Calculations on a pair made of Sn at the Si position and the Cu interstitial (Sn_Si–Cuᵢ) in alpha-quartz silicon(IV) oxide (space group P3₂21) (charge 0, spin 1/2, about C1 symmetry, nucleus: O with 1 Si at 1.59 Å and 1 Sn at 1.97 Å, 1.97 Å from the atom with the most spin) with r2SCAN on HSE06 geometries (remark: this charge is never the stable one) yield a quadrupole coupling eQVzz/h of ¹⁷O of -4.06 MHz and a net spin on the atom (in its Voronoi cell) of 0.141 electrons.

Calculations on a pair made of Mg at the Si position and Mg at the Si position (Mg_Si–Mg_Si) in 4H-carborundum (both on k sites of Si, spin moment 2 μB in charge state -2 and 1 μB in charge state -3) with r2SCAN (remark: the spin is unsure; the pair isn't bound at some charges; such values missed their lab check) yield an emission width at 0 K (electron capture at charge -2) of 0.30 eV and an emission width at 0 K (hole capture at charge -3) of 0.27 eV.

With ωB97M-V/C-PCM//B3LYP-D4, we obtain for the aqueous cleavage of the Si-Si bond of SiH(OSiH3)2-SiH3 (a cluster model of silicon's native oxide) by acid hydrolysis with H3O⁺ (3 extra explicit H2O, [etchant] = 1 M, direct route, no adduct) (remark: this method missed its lab check; the change with temperature is unreliable; probably too high, as the hydronium must stay beside the bond) a log10 of the Eyring rate per bond in s⁻¹ (80 °C, 1 mol/L of etchant) of -13.8 and a log10 of the Eyring rate per bond in s⁻¹ (160 °C, 1 mol/L of etchant) of -10.8.

With r2SCAN+rVV10, we obtain for a substrate-free ZrO₂ film 3 cation layers thick, cut parallel to the (111) plane of the monoclinic P21/c crystal (F substituted for O at 2 F per O, 4 O replaced per 49 Å² on each face) (remark: not checked against measurements) a change from the bulk in the spacing between cation layers 1 and 2 (counted from the surface, mean of both faces) of 2.9 %.

With r2SCAN+rVV10 with HSE06 band edges, we obtain for Er at the Sb position (Er_Sb) in orthorhombic diantimony trisulfide (4c site, 5-fold coordinated by sulfur, average site–S distance 2.70 Å) (remark: such peaks were too low in GaN) an emission peak if radiative (hole capture at charge -2) of 0.71 eV.

Calculations on the aqueous acid–base equilibrium [Mg(C₆H₄O₂)(H₂O)₄] ⇌ [Mg(C₆H₄O₂)(OH)(H₂O)₂]⁻ + H⁺ + H₂O (ligand, in any protonation state: catecholate) with ωB97M-V/SMD//B3LYP-D4 with 12 explicit outer waters (remark: this method missed its lab check; the method's mean absolute error on like measurements is 1.6 log units) yield a pKa at 25 °C of 13.5 and a standard Gibbs energy of reaction at 25 °C of 77.0 kJ/mol.

With r2SCAN, we obtain for an O atom (bonded to 4 In; 3.87 Å from the defect) at an O vacancy holding one H (charge +1; as H on metal; the missing O was bonded to 3 In; nearest metals In at 2.0 Å, In at 2.3 Å, In at 2.4 Å, In at 3.1 Å and In at 3.2 Å) in amorphous InZnO_x (In/Zn = 2/1) (remark: not checked against measurements; a learned potential made the glass; the structure isn't a minimum in HSE06; without the cell's charged background, about 0.2 eV higher per unit of positive charge; with the core hole its sign may differ) an initial-state O 1s binding-energy shift (relative to its element's mean in the defect-free film) of 0.55 eV and an initial-state O 1s binding-energy shift (relative to the same atom without the defect) of 0.03 eV.

With r2SCAN, we obtain for substitutional Cd on the B site at the As-core 30° Shockley partial in cubic BAs (boron monoarsenide) (space group F-43m) (Burgers vector 1/6⟨112⟩, line along ⟨110⟩, glide plane (111), core structure: glide set, with its core atoms paired along the line, one defect per 13.5 Å of line) (remark: this method missed its lab check in Si; the clean dislocation would itself be charged; includes the potential of a charged line, which depends on the cell) a binding energy to the dislocation (positive if they attract, charge -1) of 1.62 eV.